According to transition-state theory with Eckart tunneling on ωB97M-V//ωB97X-D3(BJ), the oxidative addition of CH4 to Ru(cod)(CO)2 in the gas phase, giving RuH(CH3)(cod)(CO)2 (cod: 1,5-cyclooctadiene) (remark: this method missed its lab check on rates; may be far slower at low pressure) has a log10(k∞/cm³ molecule⁻¹ s⁻¹) at 100 °C of -21.2, a log10(k∞/cm³ molecule⁻¹ s⁻¹) at 200 °C of -19.6, a log10(k∞/cm³ molecule⁻¹ s⁻¹) at 300 °C of -18.5 and a log10(k∞/cm³ molecule⁻¹ s⁻¹) at 400 °C of -17.7. At the transition-state theory with Eckart tunneling on r2SCAN-D4//ωB97X-D3(BJ) level, the vapor-phase ligand metathesis of SiH2I2 with SiCl(CH3)3 giving SiH2ClI and SiI(CH3)3 (remark: not checked against measurements) shows a log10(k∞/cm³ molecule⁻¹ s⁻¹) at 100 °C of -38.1, a log10(k∞/cm³ molecule⁻¹ s⁻¹) at 200 °C of -33.2, a log10(k∞/cm³ molecule⁻¹ s⁻¹) at 300 °C of -30.0 and a log10(k∞/cm³ molecule⁻¹ s⁻¹) at 400 °C of -27.8. At the transition-state theory with Eckart tunneling on ωB97M-V//ωB97X-D3(BJ) level, the oxidative addition reaction Pt(CH3)2(CO) + N2H4 → Pt(CH3)2(NH2)2(CO) in the gas phase (remark: this method missed its lab check on rates; spin-contaminated; may be far slower at low pressure) shows a log10(k∞/cm³ molecule⁻¹ s⁻¹) at 100 °C of -35.0, a log10(k∞/cm³ molecule⁻¹ s⁻¹) at 200 °C of -30.7, a log10(k∞/cm³ molecule⁻¹ s⁻¹) at 300 °C of -27.8 and a log10(k∞/cm³ molecule⁻¹ s⁻¹) at 400 °C of -25.8. At the transition-state theory with Eckart tunneling on PBE0-D3(BJ)//ωB97X-D3(BJ) level, the SiH2(CH3)(N(CH3)2) + GaH(CH3)2 product channel of the gas-phase SiH3N(CH3)2 + Ga(CH3)3 reaction (remark: not checked against measurements) shows a log10(k∞/cm³ molecule⁻¹ s⁻¹) at 100 °C of -25.4, a log10(k∞/cm³ molecule⁻¹ s⁻¹) at 200 °C of -23.4, a log10(k∞/cm³ molecule⁻¹ s⁻¹) at 300 °C of -22.1 and a log10(k∞/cm³ molecule⁻¹ s⁻¹) at 400 °C of -21.1.